DFT results

GeP (germanium phosphide) (R3m) by BEEF-vdW => density of states within about 0.2 eV of the Fermi energy 0.026 states/eV per atom
TaRh, (001) film, thickness ≈ 11 Å, indexed as {0001} in the underlying hexagonal cell, Ir substituted for the outermost Rh by DFT (PBEsol) (remark: doubtful: the cells may differ in a second way, such as a distortion that only some of them made, so their differences needn't come from the stated change) => density of states within about 0.2 eV of the Fermi energy 0.682 states/eV per atom
K2NaCdF6 (I4/m), (100) surface, d_slab = 12.0 Å by r2SCAN meta-GGA (remark: doubtful: the average over energy may be far from the value at the Fermi level itself, and can even change the other way) => density of states within about 0.2 eV of the Fermi energy 1.154 states/eV per atom
MgLaAu2Zn2 (P-3m1) by vdW-DF3-opt1 => density of states within about 0.2 eV of the Fermi energy 0.592 states/eV per atom
Mg2NiSi (P63/mmc), (11-20) surface, 6.1 Å film by HSE06 hybrid DFT (remark: doubtful) => density of states within about 0.2 eV of the Fermi energy 0.340 states/eV per atom
Ti3FeIr2 (P4/mmm), (101) surface, d_slab = 5.6 Å by TASK (remark: doubtful) => density of states within about 0.2 eV of the Fermi energy 0.489 states/eV per atom
LaCoAl (Pbcm), (100) surface, d_slab = 16.7 Å by HSE06 hybrid DFT => density of states within about 0.2 eV of the Fermi energy 0.498 states/eV per atom
AuSn5P4 (I4/mmm), (100) surface, d_slab = 3.9 Å by HSEsol (remark: doubtful) => density of states within about 0.2 eV of the Fermi energy 0.360 states/eV per atom
Ru3Ir2NiAl2, (110) film, thickness ≈ 8 Å, indices referred to the ordered cell, Ti substituted for the outermost Al by DFT (PBEsol) => density of states within about 0.2 eV of the Fermi energy 0.888 states/eV per atom
rutile VO2 (P42/mnm) by r²SCAN+D3(BJ)-ATM => density of states within about 0.2 eV of the Fermi energy 0.449 states/eV per atom, DOS spin polarization near E_F 100 %, highest spin magnetic moment among all atomic sites 0.956 μB
Ta3Ge2 (P4/mbm), (100) surface, 3.4 Å film by r2SCAN meta-GGA => density of states within about 0.2 eV of the Fermi energy 0.941 states/eV per atom
Ti2TaIr, (110) film, t ≈ 9 Å, outermost Ir atoms replaced with Rh by r2SCAN meta-GGA => density of states within about 0.2 eV of the Fermi energy 0.878 states/eV per atom
Rh3Zn2Sb (P-3m1), (11-20) surface, 6.5 Å film by r2SCAN meta-GGA => density of states within about 0.2 eV of the Fermi energy 0.555 states/eV per atom
SnAu (Pm-3m), (110) surface, d_slab = 7.4 Å by PBEsol+SOC => density of states within about 0.2 eV of the Fermi energy 0.474 states/eV per atom
Sc4FeCo3, (100) film, parent-cubic {110} orientation, thickness of about 9 Å, with replacement of the outermost cobalt by nickel by DFT (PBEsol) => density of states within about 0.2 eV of the Fermi energy 0.891 states/eV per atom, DOS spin polarization near E_F -23.73 %, highest spin magnetic moment among all atomic sites 1.870 μB
ordered Ba2.5Ca0.5Mg2 (P4/mmm), (101) surface, d_slab = 4.2 Å by r2SCAN meta-GGA => density of states within about 0.2 eV of the Fermi energy 1.875 states/eV per atom